First-principles data

LaScNi$_2$Sn$_2$ intermetallic (P$\bar{3}$m1, #164) by HSE03 => calculated band gap 0.00 eV
Ni3Si4 (R-3m), Sn substituting for Si (6-fold site), 1 in 16 by TM => density of states within about 0.4 eV of the Fermi level 0.314 states/eV per atom
YAlSi (yttrium aluminum silicide) (P$\bar{6}$2m, #189) by DFT-PBEsol => density of states within about 0.2 eV of the Fermi level 0.322 states/eV per atom
TiPbO$_4$ (titanium lead oxide) (I4$_1$md, #109), V$_{\mathrm{Ti}}^{×}$, 24-atom host supercell by DFT-HSE06 => calculated widest gap near the Fermi level 0.881 eV, calculated gap between filled and empty levels 0.260 eV, largest spin moment on one atom 0.559 μB
KBa$_2$BiO$_5$ (potassium barium bismuth oxide) (Immm, #71), (100) facet, 8.6 Å thick film by HISS+SOC => electron affinity 1.90 eV
Ir2Ni8Zn (C2/m), (001) surface, 10.9 Å film by HISS (remark: doubtful) => work function 4.52 eV
RuPt intermetallic (P4/nmm, #129), Al$_{\mathrm{Pt}}$, on 1 of 16 sublattice sites by vdW-DF3-opt2 => density of states within about 0.4 eV of the Fermi level 0.914 states/eV per atom
Rh$_3$Ga intermetallic (Pmmn, #59), (100) facet, 6.6 Å thick film by DFT-r2SCAN => surface energy 1.73 J/m2
BaAu$_3$Tl$_3$ intermetallic (Pmmn, #59) by TM => density of states within about 0.4 eV of the Fermi level 0.420 states/eV per atom
In$_7$GeN$_6$As$_2$ (Pmm2, #25), well-separated dopants by r²SCAN+D3(BJ) => density of states within about 0.4 eV of the Fermi level 0.110 states/eV per atom
InAlS3 (P63/mmc) by DFT-PBEsol => calculated widest gap near the Fermi level 1.124 eV, calculated gap between filled and empty levels 1.124 eV
cadmium germanium nitride (I$\bar{4}$2d, #122) by vdW-DF-C09 => calculated smallest direct gap 0.905 eV